| Formula | Space group | Theory | Modulus of rigidity [GPa] | Tensile modulus [GPa] |
|---|---|---|---|---|
| triclinic Ti$_6$Nb$_{17}$MoO$_{36}$ | P1 | r2SCAN meta-GGA | 80 | 206 |
| Ag3 Nd1 Te3 | R-3, rhombohedral | r2SCAN+rVV10 | 14 | 38 |
| orthorhombic MgAg$_3$Sn | Cmcm | r2SCAN meta-GGA | 21 | 58 |
| Ga4As3N | P-43m | r2SCAN+rVV10 | 52 | 130 |
| monoclinic Zr$_2$V$_2$C$_3$ | C2/m | r2SCAN meta-GGA | 135 | 333 |
| tetragonal Y$_3$HfIr$_4$ | P4/mmm | r2SCAN meta-GGA | 53 | 144 |
| orthorhombic CsGd$_2$CuS$_4$ | Cmcm | r2SCAN meta-GGA | 32 | 81 |
| WNi3 | Pmmn | r2SCAN meta-GGA | 105 | 280 |